Simulation summary

tetragonal Ag₁₂SnGeS₂O₁₆ (I-4m2) by DFT-HSE06 (remark: doubtful: it includes the strain energy of another functional's geometry) => excess enthalpy over a mechanical mixture of I41/amd Ag₆GeSO₈ and I41/amd Ag₆SnSO₈ 0.545 meV per atom